tetragonal YC₂, O on the C site (O_C), site fraction 1/16 by r²SCAN+rVV10 => N(E) within ~0.4 eV of EF 0.249 states/eV per atom
(100) Ag₂Sr₂Ge surface (C2/c), 9.8 Å thick by LDA (VWN) => N(E) within ~0.2 eV of EF 0.493 states/eV per atom
rock-salt PbTe (Fm-3m), Ru substituting for Pb, 1 in 16 by AM05 (remark: doubtful) => calculated width of the largest electronic gap close to EF 0.332 eV [measured: undoped PbTe (rock salt, Fm-3m): band gap 0.31 eV (300 K)]
U₂SiGeO₈ (I4̄), N on the O site (N_O) (next to 1 Ge), 12.5% N doping by AK13 => net spin magnetic moment per cell 3 μB, max. atomic spin moment ms 1.625 μB
IrMgGe (P4/nmm) by r2SCAN meta-GGA => N(E) within ~0.2 eV of EF 0.394 states/eV per atom
Mn3Ge (Pm-3m), (311) surface, 6.5 Å film by r2SCAN meta-GGA => N(E) within ~0.2 eV of EF 0.717 states/eV per atom, DOS spin polarization near EF -25.44 %, max. atomic spin moment ms 4.226 μB
Sr3Pt (P312), Y substituting for Sr, 1 in 18 by r2SCAN meta-GGA => N(E) within ~0.4 eV of EF 0.654 states/eV per atom
Au₃Nb₁₃ (Pmmm), neutral Au vacancy defect (Vac_Au) (site 1 of 2), 32 atoms/cell by r2SCAN meta-GGA => N(E) within ~0.4 eV of EF 1.049 states/eV per atom
Al₃Li₂NiZr₃ (P6̄2m) by DFT (PBEsol) => N(E) within ~0.4 eV of EF 0.596 states/eV per atom
MgK₂C₂O₆ (R3̄m), neutral O vacancy defect (Vac_O), 44-atom supercell, referenced to the pure elements by r2SCAN meta-GGA => formation enthalpy 5.11 eV
Ga₂SSe₂ (Cm) by PET-MAD-S 1.6 (machine-learned potential) => Hill-averaged shear modulus GH 21.98 GPa, VRH-averaged elastic modulus E 53.97 GPa, ν_VRH 0.228, longitudinal sound speed in the polycrystalline material 3.721 km/s, transverse acoustic velocity vT in polycrystalline form 2.209 km/s, ΘD (elastic) 251.5 K
Na3InCl6 (R3), Pb substituting for Na (site 3 of 3), 1 in 9 by N12 (remark: doubtful: it includes the strain energy of another functional's geometry) => substitution energy 2.59 eV